Calculated properties

[rev-vdW-DF2] bare Cu(100), ordered monolayer of the phosphonic acid C10H6F17O3P (R-PO(OH)2 → RPO3* + H2, R = 1H,1H,2H,2H-perfluorodecyl), 3.16 molecules per nm², 1 per cell (remark: this kind of calculation missed its lab check; such changes were mostly too negative): Φ_coated − Φ_uncoated = 1.64 eV